{"compound": "Hf3PdAl3Ge2", "space_group": "P-62m", "method": "r2SCAN meta-GGA", "unscreened Drude plasma frequency ħω_p [eV]": 2.83, "lowest principal unscreened plasma frequency [eV]": 2.13, "energy of the lowest-lying plasmon [eV]": 18.09, "fraction of incident sunlight absorbed by an opaque specimen [%]": 45, "visible transmittance T_vis at a film thickness of 10 nm [%]": 19, "hyperbolic window width [eV]": 0.00}
{"compound": "LaAu2AlSi", "space_group": "P4/nmm", "method": "r2SCAN meta-GGA", "unscreened Drude plasma frequency ħω_p [eV]": 5.02, "lowest principal unscreened plasma frequency [eV]": 4.77, "energy of the lowest-lying plasmon [eV]": 13.13, "fraction of incident sunlight absorbed by an opaque specimen [%]": 44, "visible transmittance T_vis at a film thickness of 10 nm [%]": 28, "hyperbolic window width [eV]": 0.00}
{"compound": "BaVO3", "space_group": "Pm-3m", "method": "r²SCAN+U", "unscreened Drude plasma frequency ħω_p [eV]": 3.10, "energy of the lowest-lying plasmon [eV]": 1.24, "width Δ(ħω) of the transparency band above the plasmon [eV]": 0.97, "fraction of incident sunlight absorbed by an opaque specimen [%]": 69, "visible transmittance T_vis at a film thickness of 10 nm [%]": 76, "absorptive part ε_2 of the interband dielectric function averaged from 800 to 2500 nm": 0.08}
{"compound": "DyV6Sn6", "space_group": "P6/mmm", "method": "r2SCAN meta-GGA", "unscreened Drude plasma frequency ħω_p [eV]": 2.04, "lowest principal unscreened plasma frequency [eV]": 1.75, "energy of the lowest-lying plasmon [eV]": 16.82, "fraction of incident sunlight absorbed by an opaque specimen [%]": 47, "visible transmittance T_vis at a film thickness of 10 nm [%]": 30, "hyperbolic window width [eV]": 0.00}
{"compound": "ThV2Al20", "space_group": "Fd-3m", "method": "r2SCAN meta-GGA", "unscreened Drude plasma frequency ħω_p [eV]": 2.96, "energy of the lowest-lying plasmon [eV]": 16.31, "localized surface plasmon resonance quality factor −ε_1/ε_2 at 633 nm": 0.60, "fraction of incident sunlight absorbed by an opaque specimen [%]": 27, "visible transmittance T_vis at a film thickness of 10 nm [%]": 16, "absorptive part ε_2 of the interband dielectric function averaged from 800 to 2500 nm": 92}
{"compound": "Ti3WB4", "space_group": "Pm", "method": "r2SCAN meta-GGA", "unscreened Drude plasma frequency ħω_p [eV]": 3.77, "lowest principal unscreened plasma frequency [eV]": 2.80, "energy of the lowest-lying plasmon [eV]": 8.65, "fraction of incident sunlight absorbed by an opaque specimen [%]": 47, "visible transmittance T_vis at a film thickness of 10 nm [%]": 22, "hyperbolic window width [eV]": 0.00}
{"compound": "Lu2In", "space_group": "P6_3/mmc", "method": "r2SCAN meta-GGA", "unscreened Drude plasma frequency ħω_p [eV]": 3.49, "lowest principal unscreened plasma frequency [eV]": 3.07, "energy of the lowest-lying plasmon [eV]": 13.60, "localized surface plasmon resonance quality factor −ε_1/ε_2 at 633 nm": 0.47, "fraction of incident sunlight absorbed by an opaque specimen [%]": 45, "visible transmittance T_vis at a film thickness of 10 nm [%]": 33}
{"compound": "Ag4Au5Al", "space_group": "P4/mmm", "method": "r2SCAN meta-GGA", "unscreened Drude plasma frequency ħω_p [eV]": 7.32, "lowest principal unscreened plasma frequency [eV]": 6.81, "localized surface plasmon resonance quality factor −ε_1/ε_2 at 633 nm": 2.1, "fraction of incident sunlight absorbed by an opaque specimen [%]": 18, "visible transmittance T_vis at a film thickness of 10 nm [%]": 39, "hyperbolic window width [eV]": 0.00}
{"compound": "ScNiIr2B", "space_group": "P4/mmm", "method": "r2SCAN meta-GGA", "unscreened Drude plasma frequency ħω_p [eV]": 1.73, "lowest principal unscreened plasma frequency [eV]": 1.54, "energy of the lowest-lying plasmon [eV]": 14.81, "fraction of incident sunlight absorbed by an opaque specimen [%]": 47, "visible transmittance T_vis at a film thickness of 10 nm [%]": 21, "hyperbolic window width [eV]": 0.00}
{"compound": "HfZr4Cu", "space_group": "P4/mmm", "method": "r2SCAN meta-GGA", "unscreened Drude plasma frequency ħω_p [eV]": 3.83, "lowest principal unscreened plasma frequency [eV]": 3.04, "energy of the lowest-lying plasmon [eV]": 16.59, "localized surface plasmon resonance quality factor −ε_1/ε_2 at 633 nm": 0.38, "fraction of incident sunlight absorbed by an opaque specimen [%]": 36, "visible transmittance T_vis at a film thickness of 10 nm [%]": 25}
{"compound": "Ag3Au3Ga2", "space_group": "Cmcm", "method": "r2SCAN meta-GGA", "unscreened Drude plasma frequency ħω_p [eV]": 5.58, "lowest principal unscreened plasma frequency [eV]": 4.88, "localized surface plasmon resonance quality factor −ε_1/ε_2 at 633 nm": 1.8, "fraction of incident sunlight absorbed by an opaque specimen [%]": 21, "visible transmittance T_vis at a film thickness of 10 nm [%]": 33, "hyperbolic window width [eV]": 0.00}
{"compound": "Ca2Mg17", "space_group": "R-3m", "method": "r2SCAN meta-GGA", "unscreened Drude plasma frequency ħω_p [eV]": 4.34, "lowest principal unscreened plasma frequency [eV]": 4.23, "energy of the lowest-lying plasmon [eV]": 10.40, "localized surface plasmon resonance quality factor −ε_1/ε_2 at 633 nm": 1.7, "fraction of incident sunlight absorbed by an opaque specimen [%]": 18, "visible transmittance T_vis at a film thickness of 10 nm [%]": 25}
{"compound": "SrRhZn", "space_group": "P4/nmm", "method": "r2SCAN meta-GGA", "unscreened Drude plasma frequency ħω_p [eV]": 3.92, "lowest principal unscreened plasma frequency [eV]": 3.10, "energy of the lowest-lying plasmon [eV]": 10.26, "fraction of incident sunlight absorbed by an opaque specimen [%]": 49, "visible transmittance T_vis at a film thickness of 10 nm [%]": 30, "hyperbolic window width [eV]": 0.00}
{"compound": "HfRuAl5", "space_group": "P4/mmm", "method": "r2SCAN meta-GGA", "unscreened Drude plasma frequency ħω_p [eV]": 5.19, "lowest principal unscreened plasma frequency [eV]": 4.80, "energy of the lowest-lying plasmon [eV]": 17.21, "fraction of incident sunlight absorbed by an opaque specimen [%]": 45, "visible transmittance T_vis at a film thickness of 10 nm [%]": 26, "hyperbolic window width [eV]": 0.00}
{"compound": "Sc3IrGa2Al3", "space_group": "P-62m", "method": "r2SCAN meta-GGA", "unscreened Drude plasma frequency ħω_p [eV]": 3.05, "lowest principal unscreened plasma frequency [eV]": 2.94, "energy of the lowest-lying plasmon [eV]": 15.63, "fraction of incident sunlight absorbed by an opaque specimen [%]": 47, "visible transmittance T_vis at a film thickness of 10 nm [%]": 21, "hyperbolic window width [eV]": 0.00}
{"compound": "Mg5Au4", "space_group": "P6_3/mcm", "method": "r2SCAN meta-GGA", "unscreened Drude plasma frequency ħω_p [eV]": 5.92, "lowest principal unscreened plasma frequency [eV]": 5.67, "energy of the lowest-lying plasmon [eV]": 8.95, "localized surface plasmon resonance quality factor −ε_1/ε_2 at 633 nm": 1.8, "fraction of incident sunlight absorbed by an opaque specimen [%]": 17, "visible transmittance T_vis at a film thickness of 10 nm [%]": 26}
{"compound": "ZrTaAl", "space_group": "Imma", "method": "r2SCAN meta-GGA", "unscreened Drude plasma frequency ħω_p [eV]": 3.68, "lowest principal unscreened plasma frequency [eV]": 3.53, "energy of the lowest-lying plasmon [eV]": 17.37, "localized surface plasmon resonance quality factor −ε_1/ε_2 at 633 nm": 0.04, "fraction of incident sunlight absorbed by an opaque specimen [%]": 41, "visible transmittance T_vis at a film thickness of 10 nm [%]": 23}
{"compound": "Mg4RhZn3", "space_group": "P4/mmm", "method": "r2SCAN meta-GGA", "unscreened Drude plasma frequency ħω_p [eV]": 6.55, "lowest principal unscreened plasma frequency [eV]": 6.27, "energy of the lowest-lying plasmon [eV]": 12.60, "localized surface plasmon resonance quality factor −ε_1/ε_2 at 633 nm": 1.5, "fraction of incident sunlight absorbed by an opaque specimen [%]": 22, "visible transmittance T_vis at a film thickness of 10 nm [%]": 24}
{"compound": "La4ZnAl3", "space_group": "P4/mmm", "method": "r2SCAN meta-GGA", "unscreened Drude plasma frequency ħω_p [eV]": 3.10, "energy of the lowest-lying plasmon [eV]": 11.95, "localized surface plasmon resonance quality factor −ε_1/ε_2 at 633 nm": 0.11, "fraction of incident sunlight absorbed by an opaque specimen [%]": 39, "visible transmittance T_vis at a film thickness of 10 nm [%]": 17, "hyperbolic window width [eV]": 0.00}
{"compound": "YIn2GeTe4", "space_group": "P2/m", "method": "r²SCAN+rVV10", "unscreened Drude plasma frequency ħω_p [eV]": 2.22, "lowest principal unscreened plasma frequency [eV]": 1.80, "energy of the lowest-lying plasmon [eV]": 14.92, "fraction of incident sunlight absorbed by an opaque specimen [%]": 52, "visible transmittance T_vis at a film thickness of 10 nm [%]": 21, "hyperbolic window width [eV]": 0.00}
{"compound": "LiSc2MgHg4", "space_group": "R-3m", "method": "r2SCAN meta-GGA", "unscreened Drude plasma frequency ħω_p [eV]": 5.13, "lowest principal unscreened plasma frequency [eV]": 5.01, "energy of the lowest-lying plasmon [eV]": 8.73, "localized surface plasmon resonance quality factor −ε_1/ε_2 at 633 nm": 0.11, "fraction of incident sunlight absorbed by an opaque specimen [%]": 38, "visible transmittance T_vis at a film thickness of 10 nm [%]": 32}
{"compound": "La2PtCu", "space_group": "Amm2", "method": "r2SCAN meta-GGA", "unscreened Drude plasma frequency ħω_p [eV]": 4.31, "lowest principal unscreened plasma frequency [eV]": 3.78, "energy of the lowest-lying plasmon [eV]": 11.44, "localized surface plasmon resonance quality factor −ε_1/ε_2 at 633 nm": 0.22, "fraction of incident sunlight absorbed by an opaque specimen [%]": 42, "visible transmittance T_vis at a film thickness of 10 nm [%]": 38}
{"compound": "L12 Ni3Pd", "space_group": "Pm-3m", "method": "r2SCAN meta-GGA", "unscreened Drude plasma frequency ħω_p [eV]": 7.15, "localized surface plasmon resonance quality factor −ε_1/ε_2 at 633 nm": 0.80, "fraction of incident sunlight absorbed by an opaque specimen [%]": 25, "visible transmittance T_vis at a film thickness of 10 nm [%]": 20, "absorptive part ε_2 of the interband dielectric function averaged from 800 to 2500 nm": 34}
{"compound": "Mg6Pd10Ag", "space_group": "P-31m", "method": "r2SCAN meta-GGA", "unscreened Drude plasma frequency ħω_p [eV]": 5.03, "lowest principal unscreened plasma frequency [eV]": 4.62, "energy of the lowest-lying plasmon [eV]": 6.94, "localized surface plasmon resonance quality factor −ε_1/ε_2 at 633 nm": 0.53, "fraction of incident sunlight absorbed by an opaque specimen [%]": 34, "visible transmittance T_vis at a film thickness of 10 nm [%]": 31}
{"compound": "ThCd2Pb", "space_group": "P4/mmm", "method": "r2SCAN meta-GGA", "unscreened Drude plasma frequency ħω_p [eV]": 5.15, "lowest principal unscreened plasma frequency [eV]": 5.09, "energy of the lowest-lying plasmon [eV]": 11.72, "localized surface plasmon resonance quality factor −ε_1/ε_2 at 633 nm": 0.74, "fraction of incident sunlight absorbed by an opaque specimen [%]": 33, "visible transmittance T_vis at a film thickness of 10 nm [%]": 31}
{"compound": "La2ScAu3Ga4", "space_group": "P-4m2", "method": "r2SCAN meta-GGA", "unscreened Drude plasma frequency ħω_p [eV]": 3.69, "lowest principal unscreened plasma frequency [eV]": 2.46, "energy of the lowest-lying plasmon [eV]": 12.96, "localized surface plasmon resonance quality factor −ε_1/ε_2 at 633 nm": 0.11, "fraction of incident sunlight absorbed by an opaque specimen [%]": 41, "visible transmittance T_vis at a film thickness of 10 nm [%]": 27}
{"compound": "NdMgNi4", "space_group": "F-43m", "method": "r2SCAN meta-GGA", "unscreened Drude plasma frequency ħω_p [eV]": 3.33, "energy of the lowest-lying plasmon [eV]": 10.81, "localized surface plasmon resonance quality factor −ε_1/ε_2 at 633 nm": 0.57, "fraction of incident sunlight absorbed by an opaque specimen [%]": 38, "visible transmittance T_vis at a film thickness of 10 nm [%]": 28, "absorptive part ε_2 of the interband dielectric function averaged from 800 to 2500 nm": 50}
{"compound": "CaCu8Sn3", "space_group": "P3m1", "method": "r2SCAN meta-GGA", "unscreened Drude plasma frequency ħω_p [eV]": 4.42, "lowest principal unscreened plasma frequency [eV]": 4.18, "energy of the lowest-lying plasmon [eV]": 13.75, "localized surface plasmon resonance quality factor −ε_1/ε_2 at 633 nm": 0.72, "fraction of incident sunlight absorbed by an opaque specimen [%]": 28, "visible transmittance T_vis at a film thickness of 10 nm [%]": 19}
{"compound": "Mg3Ni4P4", "space_group": "Immm", "method": "r2SCAN meta-GGA", "unscreened Drude plasma frequency ħω_p [eV]": 3.79, "lowest principal unscreened plasma frequency [eV]": 2.74, "energy of the lowest-lying plasmon [eV]": 19.10, "fraction of incident sunlight absorbed by an opaque specimen [%]": 54, "visible transmittance T_vis at a film thickness of 10 nm [%]": 32, "hyperbolic window width [eV]": 0.00}
{"compound": "BaCaAgZn", "space_group": "F-43m", "method": "r2SCAN meta-GGA", "unscreened Drude plasma frequency ħω_p [eV]": 4.27, "energy of the lowest-lying plasmon [eV]": 3.86, "width Δ(ħω) of the transparency band above the plasmon [eV]": 0.00, "localized surface plasmon resonance quality factor −ε_1/ε_2 at 633 nm": 0.33, "fraction of incident sunlight absorbed by an opaque specimen [%]": 39, "visible transmittance T_vis at a film thickness of 10 nm [%]": 46}
{"compound": "Ca2Rh4Sn3", "space_group": "Cmce", "method": "r2SCAN meta-GGA", "unscreened Drude plasma frequency ħω_p [eV]": 2.63, "lowest principal unscreened plasma frequency [eV]": 2.55, "energy of the lowest-lying plasmon [eV]": 12.81, "localized surface plasmon resonance quality factor −ε_1/ε_2 at 633 nm": 0.36, "fraction of incident sunlight absorbed by an opaque specimen [%]": 40, "visible transmittance T_vis at a film thickness of 10 nm [%]": 30}
{"compound": "CuAg5", "space_group": "C2/m", "method": "r2SCAN meta-GGA", "unscreened Drude plasma frequency ħω_p [eV]": 8.90, "lowest principal unscreened plasma frequency [eV]": 8.77, "localized surface plasmon resonance quality factor −ε_1/ε_2 at 633 nm": 11, "fraction of incident sunlight absorbed by an opaque specimen [%]": 11, "visible transmittance T_vis at a film thickness of 10 nm [%]": 59, "hyperbolic window width [eV]": 0.00}